According to DFT (r2SCAN), the boron–carbon complex (B_Si–C_N) in beta-trisilicon tetranitride [P6₃/m] (charge +1, C1 symmetry, atom: the defect's C, with 1 N and 2 Si as neighbours) has an Einstein frequency along the stiffest axis (all other atoms fixed) of 845 cm^-1, a middle principal Einstein frequency of the atom with the rest of the lattice held fixed of 702 cm^-1 and an Einstein wavenumber along the softest principal axis (all other atoms fixed) of 507 cm^-1.

According to DFT (r2SCAN), the scandium–hydrogen complex (Sc_Hf–Hᵢ) in ordered Hf₀.₅Zr₀.₅O₂ [Pc] (polar orthorhombic phase, Hf and Zr in alternate (001) planes, charge 0, C1 symmetry, atom: the defect's H, with 1 O, 1 Sc and 1 Zr as neighbours) has an Einstein frequency along the stiffest axis (all other atoms fixed) of 3517 cm^-1, a middle principal Einstein frequency of the atom with the rest of the lattice held fixed of 861 cm^-1 and an Einstein wavenumber along the softest principal axis (all other atoms fixed) of 751 cm^-1.

According to DFT (r2SCAN), Al on Ga's site next to a vacancy of Zn in InGaZnO4 [P2/m] (Ga and Zn ordered in rows, charge -2, C1 symmetry, atom: the defect's Al, with 5 O as neighbours) has an Einstein frequency along the stiffest axis (all other atoms fixed) of 536 cm^-1, a middle principal Einstein frequency of the atom with the rest of the lattice held fixed of 487 cm^-1 and an Einstein wavenumber along the softest principal axis (all other atoms fixed) of 349 cm^-1.

At the DFT (r2SCAN) level, N on O's site next to Zr on Si's site in alpha-quartz SiO2 [P3221] (charge +2, C1 symmetry, atom: the defect's N, with 1 O, 1 Si and 1 Zr as neighbours) shows an Einstein frequency along the stiffest axis (all other atoms fixed) of 1039 cm^-1, a middle principal Einstein frequency of the atom with the rest of the lattice held fixed of 619 cm^-1 and an Einstein wavenumber along the softest principal axis (all other atoms fixed) of 346 cm^-1.

According to DFT (r2SCAN), the carbon–strontium complex (C_O–Sr_Hf) in baddeleyite-type hafnium(IV) oxide (charge +4, at a 3-fold site of O, C1 symmetry, atom: the defect's C, with 3 O and 1 Hf as neighbours) has an Einstein frequency along the stiffest axis (all other atoms fixed) of 1304 cm^-1, a middle principal Einstein frequency of the atom with the rest of the lattice held fixed of 1225 cm^-1 and an Einstein wavenumber along the softest principal axis (all other atoms fixed) of 754 cm^-1.

According to RPBE at r2SCAN's lattice, the carbon–carbon complex (C_B–C_B) in c-boron nitride (charge +1, Cs symmetry, atom: the defect's C with the longer distance to its nearest N, with 3 N as neighbours) has an Einstein frequency along the stiffest axis (all other atoms fixed) of 1007 cm^-1.

At the DFT (r2SCAN) level, the beryllium–magnesium complex (Be_Al–Mg_Al) in aluminium nitride (charge 0, C1 symmetry, atom: the defect's Be, with 3 N as neighbours) shows an Einstein frequency along the stiffest axis (all other atoms fixed) of 646 cm^-1, a middle principal Einstein frequency of the atom with the rest of the lattice held fixed of 592 cm^-1 and an Einstein wavenumber along the softest principal axis (all other atoms fixed) of 427 cm^-1.

At the PBEsol at r2SCAN's lattice level, Bi on Si's site next to interstitial Si in diamond cubic Si [Fd-3m] (charge 0, Cs symmetry, atom: the defect's Si, with 4 Si and 1 Bi as neighbours) (remark: further local modes may be missing) shows an Einstein frequency along the stiffest axis (all other atoms fixed, 64-site supercell, single k-point) of 353 cm^-1.

According to DFT (r2SCAN), the lithium–lithium complex (Li_Ga–Liᵢ) in gallium mononitride (charge -1, Cs symmetry, atom: the defect's Li with the longer distance to its nearest N, with 5 N, 1 Li and 4 Ga as neighbours) (remark: further local modes may be missing) has an Einstein frequency along the stiffest axis (all other atoms fixed) of 590 cm^-1, a middle principal Einstein frequency of the atom with the rest of the lattice held fixed of 451 cm^-1 and an Einstein wavenumber along the softest principal axis (all other atoms fixed) of 377 cm^-1.

According to hybrid DFT (HSE06), sulfur on a lattice site (S_Ge) in germanium (at the measured lattice, charge +2, Td symmetry, atom: the defect's S, with 4 Ge as neighbours) has an Einstein frequency along the stiffest axis (all other atoms fixed, 64-site supercell, single k-point) of 228 cm^-1.

At the DFT (r2SCAN) level, the oxygen–oxygen complex (O_C–O_C) in 4H-carborundum [P6₃mc] (4H polytype, charge +2, C1 symmetry, atom: the defect's O with the longer distance to its nearest Si, with 3 Si as neighbours) shows an Einstein frequency along the stiffest axis (all other atoms fixed) of 496 cm^-1, a middle principal Einstein frequency of the atom with the rest of the lattice held fixed of 488 cm^-1 and an Einstein wavenumber along the softest principal axis (all other atoms fixed) of 399 cm^-1.

At the DFT (r2SCAN) level, the nitrogen–vacancy complex (N_O–V_In) in bixbyite diindium trioxide [Ia3̄] (charge +4, C1 symmetry, atom: the defect's N, with 3 O as neighbours) (remark: further local modes may be missing) shows an Einstein frequency along the stiffest axis (all other atoms fixed) of 1274 cm^-1, a middle principal Einstein frequency of the atom with the rest of the lattice held fixed of 1107 cm^-1 and an Einstein wavenumber along the softest principal axis (all other atoms fixed) of 673 cm^-1.

At the DFT (r2SCAN) level, the carbon–magnesium complex (C_O–Mg_Ga) in β-gallium sesquioxide (charge +2, at a 6-fold site of Ga and a 3-fold site of O, C1 symmetry, atom: the defect's C, with 2 O and 1 Ga as neighbours) shows an Einstein frequency along the stiffest axis (all other atoms fixed) of 932 cm^-1, a middle principal Einstein frequency of the atom with the rest of the lattice held fixed of 817 cm^-1 and an Einstein wavenumber along the softest principal axis (all other atoms fixed) of 485 cm^-1.

At the DFT (r2SCAN) level, the fluorine–hydrogen complex (Fᵢ–Hᵢ) in zinc-blende Si₀.₅Ge₀.₅ (an ordered alloy, charge 0, C3v symmetry, atom: the defect's F, with 1 Si as neighbours) shows an Einstein frequency along the stiffest axis (all other atoms fixed) of 501 cm^-1, a middle principal Einstein frequency of the atom with the rest of the lattice held fixed of 266 cm^-1 and an Einstein wavenumber along the softest principal axis (all other atoms fixed) of 266 cm^-1.

At the DFT (r2SCAN) level, F on O's site in alpha-Al2O3 [R-3c] (charge +1, C2 symmetry, atom: the defect's F, with 4 Al as neighbours) shows an Einstein frequency along the stiffest axis (all other atoms fixed) of 407 cm^-1, a middle principal Einstein frequency of the atom with the rest of the lattice held fixed of 356 cm^-1 and an Einstein wavenumber along the softest principal axis (all other atoms fixed) of 304 cm^-1.

At the DFT (r2SCAN) level, the nitrogen–oxygen complex (N_O–O_N) in sinoite (disilicon dinitride oxide) (charge 0, C1 symmetry, atom: the defect's N, with 2 Si as neighbours) shows an Einstein frequency along the stiffest axis (all other atoms fixed) of 1216 cm^-1, a middle principal Einstein frequency of the atom with the rest of the lattice held fixed of 444 cm^-1 and an Einstein wavenumber along the softest principal axis (all other atoms fixed) of 304 cm^-1.

According to DFT (r2SCAN), Cl on O's site next to interstitial H in monoclinic ZrO2 [P21/c] (charge +2, at a 3-fold site of O, C1 symmetry, atom: the defect's H, with 1 O and 1 Zr as neighbours) has an Einstein frequency along the stiffest axis (all other atoms fixed) of 3466 cm^-1, a middle principal Einstein frequency of the atom with the rest of the lattice held fixed of 855 cm^-1 and an Einstein wavenumber along the softest principal axis (all other atoms fixed) of 725 cm^-1.